Task: estimate the r²SCAN ΔSCF on r²SCAN+rVV10 geometries result for a surface Si atom (bonded to 3 Si, and to Si of the adsorbate; level with the adsorbate-free surface's top heavy atom) beside the adsorbed product of the step Si-H* + SiH3(NiPr2) → Si-SiH3* + HNiPr2 on H–Si(110) (one Si–H bond per top-layer atom) (adsorbate coverage of 0.80 per nm²) (remark: its lab check passed, but had no case like this; the product may have lower forms).
Answer: Si 2p3/2 binding energy (referenced to the vacuum level of the adsorbate-free surface, calibrated to one measured line) 103.97 eV, Si 2p3/2 relative binding energy (substrate line set to zero) 0.08 eV, initial-state contribution to the Si 2p3/2 core-level shift relative to the substrate peak -0.12 eV and relaxation contribution to the Si 2p3/2 chemical shift with respect to the substrate peak 0.20 eV